First-principles data

hexagonal La$_{2}$O$_{3}$(0001), clean at the outset, after O→Cl exchange of 7.5 O per nm² with 2 Cl per O removed, 1.20 nm² cell
functional: r2SCAN+rVV10
remark: a rebuilt layer, which a real surface needn't reach
mean q$_{Bader}$(La) before modification, lifted surface La bonded to 4 added Cl atoms: 2.09 e
mean q$_{Bader}$(La) after modification, lifted surface La bonded to 4 added Cl atoms: 2.11 e
average length of the intact La–O back bonds before surface modification (lifted surface La bonded to 4 added Cl): 2.348 angstrom
average length of the intact La–O back bonds after surface modification (lifted surface La bonded to 4 added Cl): 2.438 angstrom

initially bare SrO-terminated tetragonal SrTiO$_{3}$(001) surface with 2 Cl in place of each of 7.4 O per nm², 1.21 nm² cell
functional: r2SCAN+rVV10
remark: a rebuilt layer, which a real surface needn't reach
⟨q$_{Bader}$⟩ before modification, surface Sr sites taking up 5 added Cl: 1.61 e
mean atoms-in-molecules (AIM) Bader charge after the modification for surface Sr having 5 added Cl in its coordination shell: 1.60 e
average backbond length to O before the modification for surface Sr bound to 5 of the added Cl (intact backbonds only): 2.623 angstrom
mean Sr–O back-bond length after modification, intact back bonds of surface Sr bonded to 5 added Cl: 2.652 angstrom

initially bare In0.5Ga0.5As(110), after adsorbing 16.5 Cl per nm², 1.46 nm² cell
functional: r2SCAN+rVV10
remark: a rebuilt layer, which a real surface needn't reach; the alloy is an ordered stand-in
⟨q$_{Bader}$⟩ before modification, surface As sites taking up 2 added Cl: -0.66 e
mean atoms-in-molecules (AIM) Bader charge after the modification for surface As having 2 added Cl in its coordination shell: 0.95 e

hexagonal 4H-SiC(11$\bar{2}$0), initially bare, with I adsorbed at 7.5 per nm², 1.07 nm² cell
functional: r2SCAN+rVV10
⟨q$_{Bader}$⟩ before modification, surface C sites taking up 1 added I: -2.78 e
mean atoms-in-molecules (AIM) Bader charge after the modification for surface C having 1 added I in its coordination shell: -2.21 e
average backbond length to Si before the modification for surface C bound to 1 of the added I (intact backbonds only): 1.799 angstrom
mean C–Si back-bond length after modification, intact back bonds of surface C bonded to 1 added I: 1.891 angstrom